DFT results

Compound; Symmetry; System; Theory; Longest distance from Ti to its first shell of neighbours [Å]; Change in volume [%]
WTi3O8; P2/m, no. 10; at 7.5 gigapascals; DFT-PBEsol; 1.982; -2.937